Si at the (11-23)[1-100] symmetric tilt grain boundary in hcp Ru, substituting for Ru 0.6 Å from the boundary plane, one solute atom per 0.83 nm² by r²SCAN (remark: this method missed its lab check) → solute binding energy relative to a substitutional site in bulk Ru, negative if bound -1.02 eV